TlGaSe2 [I4/mcm] (temperature: 300) was studied in PET-OMAD, anharmonic (SCPH), static frequency at 300 K, on a structure that the potential relaxed and DFT didn't, where its static SCPH frequency of the lowest zone-center optical mode at 300 K using an MLIP equals 21 cm^-1.

NaLa12Sn2VO24 [R3, rhombohedral] (temperature: 300) was studied in PET-MAD, anharmonic (SCPH), static frequency at 300 K, on a structure that the potential relaxed and DFT didn't, where its static SCPH frequency of the lowest zone-center optical mode at 300 K using an MLIP equals 49 cm^-1.